Calculated properties

compound; symmetry; system; method; result
Ba2LaIrO6; C2/m; under biaxial strain of +1% in the (001) plane, other dimensions fixed; hybrid DFT (HSE06); net spin moment 0.20 μB per atom
Gd2InO2; I4/mmm; -; hybrid DFT (HSE06); theoretical bandgap energy 0.00 eV
UIn; P4/mmm; -; DFT-PBEsol; atomic volume 21.4 Å³/atom
CsMg2Cu2As3; Pmmm; -; DFT (r2SCAN); theoretical bandgap energy 0.00 eV